rSCAN predicts that a neutral vacancy on the hafnium sublattice in anatase hafnium oxide (30-atom host supercell, Hf-rich regime) (remark: doubtful: it includes the strain energy of another functional's geometry) has an energy of formation of 19.1 eV.
PET-OMat-S (machine-learned potential) predicts that a neutral tellurium-on-cadmium antisite (site 3 of 8) in Cd₈S₄Se₃Te (Pm) (32-atom simulation cell, with respect to the elemental phases) has an energy of formation of 2.7 eV.
SevenNet-0 (machine-learned potential) gives a neutral aluminum-on-antimony antisite (site 2 of 2) in GaAlAsSb (Pm) (32-atom simulation cell, with respect to the elemental phases) an energy of formation of 1.1 eV.
r2SCAN gives a neutral vacancy on the silicon sublattice (site 2 of 4) in Si₄CGe₃ (R3m) (32-atom simulation cell, with respect to the elemental phases) an energy of formation of 1.4 eV.
r2SCAN predicts that a neutral vacancy on the gallium sublattice (6-fold site) in Pt-Ga compound Pt₂Ga₃ (P3̄m1) (30-atom host supercell, Pt-rich regime) (remark: doubtful) has an energy of formation of 0.0 eV.
optB86b-vdW predicts that a neutral ruthenium-on-tellurium antisite in ruthenium ditelluride (Pa3̄) (24-atom host supercell, Te-rich regime) (remark: doubtful: it includes the strain energy of another functional's geometry) has an energy of formation of 4.5 eV.
PBE gives a neutral tantalum-on-niobium antisite in tantalum niobium carbide TaNb₂C₃ (P3̄m1) (24-atom simulation cell, with respect to the elemental phases) an energy of formation of -0.1 eV.
LAK predicts that a neutral As-on-Sb antisite (site 2 of 4) in In3Al3As2Sb4 (P3m1) (48-atom cell, from the pure elements) (remark: doubtful: it includes the strain energy of another functional's geometry) has an energy of formation of -0.6 eV.
PET-MAD-S 1.6 (machine-learned potential) predicts that a neutral vacancy on the selenium sublattice (next to 6 Sb) in GeSb₂Se₄ (R3m) (28-atom simulation cell, with respect to the elemental phases) (remark: doubtful: it includes the strain energy of another functional's geometry) has an energy of formation of 1.7 eV.
SevenNet-l3i5 (machine-learned potential) gives a neutral oxygen interstitial in Sn₃SiC₄ (P4̄3m) (32-atom simulation cell, with respect to the elemental phases) an energy of formation of -0.8 eV.
PET-OMat-S (machine-learned potential) gives a neutral vacancy on the boron sublattice in boron nitride (Fmm2) (24-atom host supercell, B-rich regime) (remark: doubtful: it includes the strain energy of another functional's geometry) an energy of formation of 9.9 eV.
PBE gives a neutral vacancy on the oxygen sublattice (3-fold site) in lead hafnium zirconium oxide Pb₂HfZrO₆ (R3m) (30-atom simulation cell, with respect to the elemental phases) an energy of formation of 5.0 eV.